Calculated properties

[DFT (r2SCAN)] tetragonal PaZr intermetallic in P4/mmm, #123: B0 = 86 GPa
[r2SCAN+rVV10 with independent particles and HSE06's gap, where absorption reaches 1 per μm] pyrochlore Mn2In2O7 (remark: by direct transitions alone, 0.99 eV above the indirect gap): E(α = 1 μm⁻¹) = 3.66 eV
[anisotropic Eliashberg theory in r2SCAN] CuAl2Se4 in I-42m: anisotropic Eliashberg Tc (r2SCAN, with any spin-orbit correction) = 0.0 K
[r2SCAN+rVV10] chalcopyrite CdSnAs2 in I-42d, (101) surface: specific surface energy = 0.69 J m⁻²